We ran SG4 on a neutral Y vacancy in YB (R-3m) (28-atom cell, B-rich) (remark: doubtful: it includes the strain energy of another functional's geometry) and found that its ΔEf is 2.18 eV.

We ran r²SCAN+rVV10 on a neutral Co vacancy in AuCoO2 (R-3m) (28-atom cell, from the pure elements) and found that its ΔEf is 4.38 eV.

We ran r2SCAN on the point defect V_{N}^0 (site 4 of 8) in Al2Ga5ScN8 (Cm) (pure-element reservoirs, 32-atom supercell) (remark: doubtful: a missing or small moment may come from starting with too little spin, or none) and found that its ΔEf is 4.95 eV.

When the point defect V_{Pd}^0 in CuPdHf4 (P4/mmm) (pure-element reservoirs, 54-atom supercell) is calculated with LDA (remark: doubtful: it includes the strain energy of another functional's geometry), the ΔEf is 2.70 eV.

We ran r2SCAN on neutral antisite vanadium on the magnesium sublattice (site 1 of 3) in FeVMg6O8 (P4/mmm) (pure-element reservoirs, 32-atom supercell) (remark: doubtful: the reference from which the result counts may be unsound) and found that its ΔEf is 1.44 eV.

When the point defect V_{Te}^0 in titanium(II) telluride (TiTe) (I41md) (supercell of 36 atoms, under titanium-rich conditions) is calculated with PET-OMat-S (machine-learned potential), the ΔEf is 2.25 eV.

When the point defect V_{S}^0 (site 7 of 7) in Mo2Nb2S7Se (P3m1) (pure-element reservoirs, 36-atom supercell) is calculated with LDA (remark: doubtful: it includes the strain energy of another functional's geometry), the ΔEf is 3.12 eV.

We ran r2SCAN on the point defect Cu_{Pt}^0 (site 2 of 4) in Cu4Pt7 (P-1) (supercell of 33 atoms, under copper-rich conditions) and found that its ΔEf is -0.36 eV.

We ran PBEsol on a neutral Ga-on-As antisite (site 3 of 4) in Ga3B5N4As4 (Cm) (32-atom cell, from the pure elements) and found that its ΔEf is 0.97 eV.

When a neutral Hg-on-Mg antisite (site 2 of 2) in Mg2Cd3HgS6 (Cm) (36-atom cell, from the pure elements) is calculated with PBEsol, the ΔEf is 2.47 eV.

When the point defect V_{Ir}^0 (next to 12 Ir) in Ir7Ru (Fm-3m) (supercell of 32 atoms, under iridium-rich conditions) is calculated with HSE06 (remark: doubtful: it includes the strain energy of another functional's geometry), the ΔEf is 2.24 eV.

When the point defect Pt_{Al}^0 in AlPd2Pt (Fmmm) (pure-element reservoirs, 32-atom supercell) is calculated with r2SCAN, the ΔEf is 3.26 eV.

We ran BEEF-vdW on the point defect Cd_{Zn}^0 (site 3 of 5) in Zn5CdMgO7 (R3m) (pure-element reservoirs, 42-atom supercell) (remark: doubtful: it includes the strain energy of another functional's geometry) and found that its ΔEf is 1.41 eV.

When the point defect As_{In}^0 (site 7 of 7) in GaIn7AsSb7 (Cm) (pure-element reservoirs, 48-atom supercell) is calculated with PBEsol, the ΔEf is 1.22 eV.

When the point defect Ta_{Ru}^0 in Ru2W2NbTa3 (Pmm2) (pure-element reservoirs, 32-atom supercell) is calculated with r2SCAN, the ΔEf is 0.83 eV.

When the point defect V_{Sn}^0 in SnAu2Ti (P4/mmm) (pure-element reservoirs, 32-atom supercell) is calculated with r2SCAN, the ΔEf is 1.72 eV.

We ran r²SCAN+rVV10 on the point defect V_{Se}^0 (site 7 of 8) in PtSn4S2Se8 (P3m1) (pure-element reservoirs, 45-atom supercell) and found that its ΔEf is 1.53 eV.

When a neutral Pb vacancy (next to 2 S, 3 Se and 1 Te) in Pb5SSe3Te (Cm) (30-atom cell, from the pure elements) is calculated with optB88-vdW (remark: doubtful: it includes the strain energy of another functional's geometry), the ΔEf is 2.12 eV.

We ran r2SCAN on the point defect V_{O}^0 in TaFeSr2O6 (Fm-3m) (pure-element reservoirs, 30-atom supercell) (remark: not the ground state; doubtful: the run may have ended in a false, metastable or unconverged electronic or spin state) and found that its ΔEf is 4.96 eV.

When a neutral Y vacancy in Na2YScSe4 (P2/m) (32-atom cell, from the pure elements) is calculated with PBEsol (remark: doubtful), the ΔEf is 8.15 eV.

We ran PBEsol on a neutral O vacancy (site 6 of 6) in Lu4Zr3O12 (P-1) (38-atom cell, from the pure elements) and found that its ΔEf is 6.44 eV.

When the point defect V_{Se}^0 (next to 2 Cr and 1 Hf) in HfGaCr3Se8 (R3m) (pure-element reservoirs, 26-atom supercell) is calculated with r2SCAN, the ΔEf is 2.95 eV.

When a neutral As-on-In antisite in InAl3AsSb3 (Amm2) (32-atom cell, from the pure elements) is calculated with PET-MAD-S 1.6 (machine-learned potential), the ΔEf is 1.69 eV.

We ran r2SCAN on the point defect H_{i}^0 in Rh8ZrSb2 (Immm) (pure-element reservoirs, 33-atom supercell) and found that its ΔEf is -0.44 eV.

We ran r2SCAN on the point defect V_{In}^0 (site 3 of 3) in Al4GaIn3Sb8 (Pm) (pure-element reservoirs, 32-atom supercell) and found that its ΔEf is 2.65 eV.

We ran MACE-MPA-0 (machine-learned potential) on the point defect O_{i}^0 in PdPtRuTa (Pmmm) (pure-element reservoirs, 32-atom supercell) and found that its ΔEf is 0.05 eV.

When the point defect V_{Ca}^0 (4-fold site) in Ca5Ge3 (I4/mcm) (supercell of 32 atoms, under germanium-rich conditions) is calculated with optB88-vdW (remark: doubtful: it includes the strain energy of another functional's geometry), the ΔEf is 0.87 eV.

We ran optB88-vdW on a neutral Ru vacancy (8-fold site) in Sc4Ru3Ga (R-3m) (32-atom cell, from the pure elements) (remark: doubtful: it includes the strain energy of another functional's geometry) and found that its ΔEf is 1.57 eV.

When the point defect V_{As}^0 in AlGa5N5As (P3m1) (pure-element reservoirs, 48-atom supercell) is calculated with PBEsol (remark: doubtful), the ΔEf is -1.05 eV.

When the point defect Ga_{i}^0 in Ga8Te3SeS4 (P1) (pure-element reservoirs, 32-atom supercell) is calculated with PET-OMat-S+D3(BJ) (machine-learned potential), the ΔEf is 0.80 eV.

When a neutral B interstitial in Nb2Mo3 (R-3m) (35-atom cell, Nb-rich) is calculated with HSE06 (remark: doubtful: it includes the strain energy of another functional's geometry), the ΔEf is 0.92 eV.

When the point defect V_{Ag}^0 in Hg2AgI5 (P1) (pure-element reservoirs, 32-atom supercell) is calculated with HSE06 (remark: doubtful: it includes the strain energy of another functional's geometry), the ΔEf is 1.68 eV.